DFT results

[r2SCAN] Fe2As (Amm2), (102) surface: surface energy per unit area = 0.72 J m-2
[RPBE] Cs6RhPd23Te12 (Cm), (001) surface: surface energy per unit area = 0.13 J m-2